First-principles data

DFT (r2SCAN) predicts that Ca$_{6}$NbO$_{8}$ [Fm-3m, No. 225] (remark: may be too low, without LO-TO splitting) has an ω$_{max}$ of 603 cm⁻¹.
DFT (r2SCAN) predicts that Ac$_{3}$Ga$_{5}$O$_{14}$Pb [P321, No. 150] has an ω$_{max}$ of 747 cm⁻¹, a phonon band centre of 329 cm⁻¹, a Debye temperature from the first moment of the phonon density of states of 631 K, a width of the largest phonon bandgap of 28 cm⁻¹, a ZPVE of 61.2 meV per atom and a specific isochoric heat capacity c$_{v}$ at T = 298 K of 0.308 J g⁻¹ K⁻¹.
r2SCAN+rVV10 gives Bi$_{2}$S$_{6}$Sr$_{5}$Te$_{2}$ [P-3m1, No. 164] an ω$_{max}$ of 290 cm⁻¹, a highest zone-centre LO frequency of 290 cm⁻¹, a phonon band centre of 142 cm⁻¹, a Debye temperature from the first moment of the phonon density of states of 272 K, a width of the largest phonon bandgap of 0 cm⁻¹ and a ZPVE of 26.4 meV per atom.
r2SCAN+rVV10 gives Cd$_{2}$HgS$_{2}$Se [Cmc2$_{1}$, No. 36] an ω$_{max}$ of 290 cm⁻¹, a phonon band centre of 149 cm⁻¹, a Debye temperature from the first moment of the phonon density of states of 287 K, a width of the largest phonon bandgap of 46 cm⁻¹, a ZPVE of 27.8 meV per atom and a specific isochoric heat capacity c$_{v}$ at T = 298 K of 0.248 J g⁻¹ K⁻¹.
DFT (r2SCAN) predicts that Ag$_{4}$O$_{5}$Te [I4/m, No. 87] (remark: may be too low, without LO-TO splitting) has an ω$_{max}$ of 761 cm⁻¹.
r2SCAN+rVV10 predicts that BaSe$_{3}$ [Pc, No. 7] has an ω$_{max}$ of 260 cm⁻¹ and a highest zone-centre LO frequency of 260 cm⁻¹.
r2SCAN+rVV10 gives S$_{2}$Zr [P6$_{3}$mc, No. 186] an ω$_{max}$ of 352 cm⁻¹, a phonon band centre of 219 cm⁻¹, a Debye temperature from the first moment of the phonon density of states of 420 K, a width of the largest phonon bandgap of 0 cm⁻¹, a ZPVE of 40.7 meV per atom and a specific isochoric heat capacity c$_{v}$ at T = 298 K of 0.434 J g⁻¹ K⁻¹.
DFT (r2SCAN) gives AsFeP [Pmn2$_{1}$, No. 31] an ω$_{max}$ of 478 cm⁻¹, a highest zone-centre LO frequency of 478 cm⁻¹, a phonon band centre of 281 cm⁻¹, a Debye temperature from the first moment of the phonon density of states of 540 K, a width of the largest phonon bandgap of 0 cm⁻¹ and a ZPVE of 52.3 meV per atom.